When H|Si2|H with 15×10¹² holes per cm² is calculated with r2SCAN, the electric-field-induced change in E_g is -6 meV, the V_G is -1.63 V and the capacitive effective thickness is 1.71 nm. When 3% compressively strained CN/Ge1Si1Ge1/F with a sheet electron concentration n_s = 8.3×10¹² cm⁻² is calculated with our DFT code (LDA, rigid bands), the electric-field-induced change in E_g is -45 meV and the capacitive effective thickness is 1.81 nm. We ran VASP (PBE, rigid bands) on H|Si1Ge2|Br at +1% strain with 12.5×10¹² holes per cm² and found that its electric-field-induced change in E_g is -90 meV. When H|Si5|H at −1.2% strain with 8×10¹² holes per cm² is calculated with VASP (PBE, rigid bands), the electric-field-induced change in E_g is -48 meV. We ran VASP (PBE, rigid bands) on CH3|Ge4Si2|Br with 20×10¹² electrons per cm² and found that its electric-field-induced change in E_g is 161 meV and its capacitive effective thickness is 1.73 nm. We ran Quantum ESPRESSO (PBE, charged gate) on H|Si2|F at −3% strain with 16.5×10¹² holes per cm² and found that its electric-field-induced change in E_g is -31 meV. When Br|Ge2|CH3 at −2.5% strain with 12×10¹² electrons per cm² is calculated with our DFT code (LDA, charged gate), the electric-field-induced change in E_g is 18 meV and the capacitive effective thickness is 1.76 nm. When Br/Ge1Si2/CH3 under 1.5% tensile strain with a hole density of 1.7×10¹³ cm⁻² is calculated with Quantum ESPRESSO (PBE, charged gate), the electric-field-induced change in E_g is 101 meV and the capacitive effective thickness is 1.37 nm.